DFT results

Crystal & Space group & Case & Method & Remark & Result \\
\hline
luzonite Ga3AlAs4 & - & chromium-for-aluminum substitution, atomically ordered alloy & r2SCAN with HSE06 band edges & such peaks were too low in GaN; this method missed its lab check on levels & emission peak if radiative (hole capture at charge -1) 0.82 eV \\
near-interface O vacancy complexed with 2 H atoms for SiO2 on the polar faces of Al0.25Ga0.75N & - & interface 1, a-SiO2 on the metal face of Al0.25Ga0.75N(0001), 1.0 Å into the SiO2 & DFT (r2SCAN) & one site in one model; not checked against measurements & binding energy (positive if bound) relative to 2 separate atoms of interstitial H 3.8 Å into the amorphous SiO2 (Fermi level at the CBM of Al0.25Ga0.75N) 1.44 eV \\
Ge–O bond scission in Ge(OH)3-OGe(OH)3, a molecular model of GeO2, via acidic hydrolysis with H3O⁺ in water & - & no further explicit solvent waters, etchant at 1 M, associative pathway & LC-ωPBE-D3(BJ)/SMD//B3LYP-D4 & this method missed its lab check; with so few waters the barrier may be far off & Gibbs energy barrier at 25 °C (largest rise from the reactants or any minimum reached first) 65.2 kJ/mol; log10 of the Eyring rate per bond in s⁻¹ (25 °C, 1 mol/L of etchant) 1.4 \\
AlH(CH3)F adsorbed on the Al/Ru termination of RuAl(110) & - & - & detailed balance with unit sticking on RPBE//rev-vdW-DF2 & the same calculation in rev-vdW-DF2 missed its lab check on binding energies; some starts fell apart, so it may be short-lived & log10 of the desorption rate constant in s⁻¹ (200 °C) -4.1; log10 of the desorption rate constant in s⁻¹ (300 °C) -0.4; log10 of the desorption rate constant in s⁻¹ (400 °C) 2.2 \\
cubic indium oxide & - & zirconium-for-indium substitution next to an indium vacancy, charge -1, spin 1/2, on the In site with 6 O at a mean 2.18 Å and the In site with 6 O at a mean 2.19 Å, about C1 symmetry, nucleus: Zr with 6 O at 1.97 to 2.26 Å, part of the defect, 5.37 Å from the atom with the most spin & PBEsol on HSE06 geometries & this charge is never the stable one; the sign means little, as η is near 1 & quadrupole coupling eQVzz/h of ⁹¹Zr 37.5 MHz \\
m-hafnium oxide & - & vanadium-for-hafnium substitution, charge -1, spin 1, about C1 symmetry, nucleus: O with 3 Hf at 2.12 to 2.22 Å and 1 V at 2.15 Å, 2.15 Å from the atom with the most spin & hybrid DFT (HSE06) & - & isotropic ¹⁷O hyperfine coupling a 1.77 MHz; axial ¹⁷O hyperfine coupling b (A∥ = a + 2b) -1.18 MHz; quadrupole coupling eQVzz/h of ¹⁷O -0.91 MHz; field-gradient asymmetry η 0.64; net spin on the atom (in its Voronoi cell) 0.011 electrons; net s spin on the atom (in its PAW sphere) -0.001 electrons \\
α-cristobalite SiO2(101) surface with 4.9 single silanol groups per nm² & - & band of the symmetric C-H stretch of CH3 bonded to Al (2 modes per cell) at the reacting site after the step Hf-O-H* + AlMe3 → Hf-O-AlMe2* + CH4 (earlier: HfCl4 binds at O-H and loses Cl as HCl, then H2O replaces the grafted group's Cl with OH, releasing HCl (three times)), 1.6 nm² supercell & rev-vdW-DF2 & such values missed their lab check in r2SCAN+rVV10; the product may have lower forms & harmonic wavenumber (intensity-weighted mean) 2913 cm-1 \\
Nb in place of one Si atom in the top plane of the Si-terminated ZrSi2(021) surface & - & axes c < a < b & r2SCAN+rVV10 on rescaled rev-vdW-DF2 geometries & the same calculation in rev-vdW-DF2 missed its lab check on pure metals & substitution energy (Nb taken from solid Nb, Si returned to solid Si) 2.46 eV; segregation energy (from the like site 5.6 Å deep, negative if this site is favored) 0.82 eV \\
reaction Co(acac)3* → Co(CH3C(O)CHC(CH2)O)(acac)2* + H* on Si-terminated CoSi2(111) precovered with 5.4 Cl per nm² & - & 1.49 nm² cell, acac: acetylacetonate & rev-vdW-DF2 & - & C-H distance in the transition state (breaking bond) 1.62 Å; magnitude of the transition state's imaginary frequency (rigid slab) 1239 cm-1; net Bader charge on the adsorbate in the transition state -1.33 e; zero-point correction to the forward barrier -0.15 eV \\
hexagonal La2O3 & P-3m1 & Hf on La's site next to N on O's site, charge +3, at a 4-fold site of O, C1 symmetry & HSE06 at r2SCAN's lattice & - & bond length N-O (at the defect) 1.354 Å \\
Mg1 Se8 Zn7 & F-43m & palladium at an interstitial site, atomically ordered alloy & DD-RSH-CAM & a lower state may be missing; a further charge may be stable; this method missed its lab check & lowest stable charge 0.00 e \\
reaction SiH3CH3* → SiH2CH3* + H* on Si-terminated MnP-type RhSi(011) (axes b < a < c) precovered with 4.4 CH2CHCH2 per nm² & - & 1.58 nm² surface supercell & harmonic transition-state theory on RPBE//rev-vdW-DF2 & the barrier may be too high, as the path starts above the reactants' lowest state; the saddle is mainly another motion than the bond's breaking; the reactant is unbound in this method, so this means little & log10 of the forward rate constant in s⁻¹ (200 °C) -10.4; log10 of the forward rate constant in s⁻¹ (300 °C) -6.7; log10 of the forward rate constant in s⁻¹ (400 °C) -4.2 \\
clean Ir(111) surface & - & band of the skeletal bend at CH bonded to two C and Ir (the 2nd highest in wavenumber of 3 such; 2 modes per cell) at the reacting site before the step C5H5* + H* → CpH (earlier: CpH dissociates at a bond to H), 1.0 nm² supercell & r2SCAN+rVV10 & such values missed their lab check in r2SCAN+rVV10 & harmonic wavenumber of the band's lowest mode 604 cm-1; harmonic wavenumber of the band's highest mode 638 cm-1 \\
AlOF in amorphous form & - & ligand transfer F* + AlCl(CH3)2 → Cl* + AlF(CH3)2, which hands Cl to a top Al atom (originally bonded to 4 F and 2 O), surface unit cell of 1.39 nm² & ωB97M-V//r2SCAN+rVV10 & not checked against measurements; one site of one small amorphous model; the starting site has a lower form & energy of the most strongly bound state found (relative to the separated reactants) -2.16 eV; reaction energy (from the most strongly bound state found to the separated products) 2.37 eV \\
bare Al(111) & - & surface Al atom (bonded to H and 9 Al; 0.2 Å above the adsorbate-free surface's top heavy atom) beside the adsorbed product of the step NH2* → NH* + H* (earlier: NH2 is adsorbed alone), coverage 0.91 per nm² & r2SCAN on r2SCAN+rVV10 geometries & the product may have lower forms & Bader charge of Al (ground state) 0.77 e; Bader charge of Al (with the core hole, counting its charge) -0.62 e \\
AlAs (F-43m) with Be replacing 1.56% of the Al atoms (3.4×10²⁰ cm⁻³) & - & host at its undoped r2SCAN lattice constants, with an ordered array of neutral impurities & DFT (r2SCAN) & the same calculation in HSE06 missed its lab check & change from spin-orbit coupling in the optical effective mass (undoped host with as many holes in rigid bands) 24 % \\